formula & symmetry & theory & result \\
\hline
Mg6S5Se & P-3m1, trigonal & WC & theoretical smallest direct gap 2.783 eV \\
AlAgMg2Te4 & I-42m, tetragonal & DFT (LDA) & electron effective mass 0.14 m_e \\
ZnAuMo & P4mm, tetragonal & MS1 & volume 15 Å³/atom \\
Zn2MgS3 & P3m1, trigonal & DFT (PBEsol) & electron effective mass 0.19 m_e \\